1. clean (110) surface of tungsten, reaction HfCp(NMe2)3 → C11H22HfN3* + H* (by C-H scission; HfCp(NMe2)3 = (cyclopentadienyl)tris(dimethylamido)hafnium) at a full inhibitor layer of trimethylamine (bound by NMe3 → C3H8N* + ½ H2; 3.4 per nm²), surface cell area 1.48 nm², p = 10 Pa: transition-state theory on r²SCAN+rVV10 (remark: not checked against measurements; a product has no bond to the surface, and might desorb; the inhibitors move aside, over an unknown barrier; with estimated vibrations) log10 of the reverse rate constant in s⁻¹ at 250 °C 9.8